First-principles data

According to r2SCAN, La₂MgIr₅B₂ (space group P4/mbm) has a volume-normalised absorption cross-section of a small spherical particle in water over 400–700 nm of 14 μm²/μm³ and a volume-normalised absorption cross-section of a small spherical particle in water over 700–1350 nm of 6.1 μm²/μm³.